Within rev-vdW-DF2, Zn(C2H5)(acac) on Ni(111) (acac: acetylacetonate) (remark: some starts fell apart, so it may be short-lived) is found to have a minimum adsorbate–surface Zn–Ni distance of 2.46 Å, a minimum adsorbate–surface C–Ni distance of 2.00 Å, a minimum adsorbate–surface O–Ni distance of 1.99 Å, a Zn-C bond length of the adsorbed species of 1.98 Å, a r_max(C–C), adsorbate-internal bonds of 1.52 Å and a longest intra-adsorbate C-O bond length of 1.37 Å.